HSE06 on r2SCAN geometries gives an O atom (bonded to 2 In and 1 Ga at 1.87 to 2.10 Å) in a-InGaZnO4 (cooling rate 270 K/ps) (melt-quench model no. 3, without defects) (remark: such values missed their lab check; a learned potential made the glass) a NQCC C_Q for ¹⁷O of 6.28 MHz. HSE06 on r2SCAN geometries predicts that an O atom (bonded to 3 In and 1 Ga; 2.66 Å from the defect) at interstitial H (charge -1; as a hydroxyl; nearest metals Ga at 2.4 Å, In at 2.7 Å, In at 2.9 Å, Zn at 2.9 Å and In at 3.1 Å) in a-InGaZnO (In:Ga:Zn = 2:1:1) (remark: such values missed their lab check; a learned potential made the glass; the structure isn't a minimum in HSE06; it may ionize in a larger cell; metals trap two of the electrons, and in HSE06 such forms are almost never as stable as charge +1; includes a lasting rearrangement of the glass) has a NQCC C_Q for ¹⁷O of -2.81 MHz.